At the r²SCAN level, LaAsP4 (P21/m, no. 11) (600 K) shows a 50% quantile of the κ_L-weighted phonon frequency distribution of 46 cm^-1 and a 90% quantile of the κ_L-weighted phonon frequency distribution of 122 cm^-1.
According to r²SCAN, Ba2CuO2F (R-3m, no. 166) has a vibrational frequency with the highest IR intensity of 309 cm^-1, an infrared intensity I_IR of the strongest IR-active phonon of 847 km/mol, an infrared intensity sum of 2060 km/mol and a maximum polar-mode LO frequency ω_LO of 683 cm^-1.
According to r²SCAN+rVV10 and r²SCAN, LaAgTe2 (P21/c, no. 14) has a vibrational frequency with the highest IR intensity of 122 cm^-1, an infrared intensity I_IR of the strongest IR-active phonon of 182 km/mol, an infrared intensity sum of 755 km/mol and a maximum polar-mode LO frequency ω_LO of 161 cm^-1.
According to r²SCAN, MgZn3O4 (Cm, no. 8) has a dominant Raman mode frequency of 542 cm^-1, a percentage of the total Raman spectral area in the strongest line of 13, a Raman efficiency of the strongest peak of 7.8 ×10⁻⁹ per cm per sr, a differential Raman cross section per unit volume summed over all lines of 59 ×10⁻⁹ per cm per sr and an orientationally averaged clamped-ion permittivity of 3.81.